DFT results

Measurements on SiC (R3m) find a band gap of 3.0 eV (33R). r2SCAN+D3(BJ) predicts that 33R-SiC has a calculated band gap of 2.36 eV.
DD-RSH-CAM predicts that lithium niobate-type ZnGeO3 has a calculated band gap of 4.92 eV.